HfW2O8 (hafnium tungsten oxide) (No. 164) by optB86b-vdW → mass density 6.33 g/cm^3, formation energy with respect to competing phases 69 meV atom⁻¹
MgAl2Ti3O10 (magnesium aluminum titanium oxide) (No. 8) by r2SCAN meta-GGA → mass density 3.67 g/cm^3, formation energy with respect to competing phases 31 meV atom⁻¹, energy of cohesion 6.47 eV atom⁻¹
Sr2AgO3 (Cmcm) by r2SCAN+rVV10 → mass density 5.95 g/cm^3, formation energy with respect to competing phases 11 meV atom⁻¹, energy of cohesion 4.74 eV atom⁻¹
Li2Pt3P (lithium platinum phosphide) (No. 213) by r2SCAN meta-GGA → mass density 11.60 g/cm^3, formation energy with respect to competing phases -85 meV atom⁻¹, energy of cohesion 4.69 eV atom⁻¹, density of states at the Fermi level 0.22 per eV per atom
intermetallic TiAuIn (No. 160) by r2SCAN meta-GGA → mass density 9.56 g/cm^3, energy of cohesion 3.84 eV atom⁻¹
Li2Ti3N4 (R-3m) by r2SCAN meta-GGA → mass density 4.35 g/cm^3, formation energy with respect to competing phases 31 meV atom⁻¹, energy of cohesion 5.58 eV atom⁻¹, density of states at the Fermi level 0.29 per eV per atom
Sr3HgHf2Zr2O12 (No. 1) by r2SCAN meta-GGA → mass density 7.31 g/cm^3, formation energy with respect to competing phases 29 meV atom⁻¹, energy of cohesion 6.50 eV atom⁻¹
AsP (No. 36) by r2SCAN+D4 → mass density 4.06 g/cm^3, formation energy with respect to competing phases 42 meV atom⁻¹
Cu3AlSi2B12 (P42/mmc) by r2SCANh → mass density 3.94 g/cm^3, formation energy with respect to competing phases 410 meV atom⁻¹
Cs2Mg8Te9 (Pm-3m) by r2SCAN+rVV10 → mass density 3.97 g/cm^3, formation energy with respect to competing phases 52 meV atom⁻¹, energy of cohesion 3.10 eV atom⁻¹
ordered In0.5Al0.5S (No. 140) by r2SCAN meta-GGA → mass density 3.67 g/cm^3, energy of cohesion 3.91 eV atom⁻¹
intermetallic SrAlSn (No. 44) by r2SCAN meta-GGA → mass density 4.48 g/cm^3, energy of cohesion 3.38 eV atom⁻¹, density of states at the Fermi level 0.139 per eV per atom